{"compound": "wurtzite BeTe", "system": "(10-10) facet, against: CdTe", "method": "band alignment (HSE06, as a correction to r2SCAN)", "barrier for electrons from CdTe by HSE06 [eV]": 1.58, "barrier for holes from CdTe by HSE06 [eV]": -0.18, "limiting barrier from CdTe by HSE06 [eV]": -0.18}